Simulation summary

Fe3Ir (space group Pmmn); PET-OMat-S (machine-learned potential); formation energy -0.01 eV/atom